DFT results

At the N12 level, a (001)-oriented surface of GeSi2 [Pmna] (11.0 Å thick hydrogen-passivated film) shows an E_vac − E_CBM of 3.43 eV.
At the DFT (LDA) level, a (11-20)-oriented surface of RbLi2BiCl6 [R-3] (6.6 Å thick film) (remark: doubtful: the cells may differ in a second way, such as a distortion that only some of them made, so their differences needn't come from the stated change) shows an E_vac − E_CBM of 3.76 eV.